r2SCAN run on CeCo2Ge2 in #139 finished: orbital-resolved DOS at E_F for Ce 5d (eV⁻¹ per Ce atom) = 0.56, orbital-resolved DOS at E_F for Ce 4f (eV⁻¹ per Ce atom) = 1.26, orbital-resolved DOS at E_F for Co 3d (eV⁻¹ per Co atom) = 0.66, orbital-resolved DOS at E_F for Ge 4s (eV⁻¹ per Ge atom) = 0.034, orbital-resolved DOS at E_F for Ge 4p (eV⁻¹ per Ge atom) = 0.24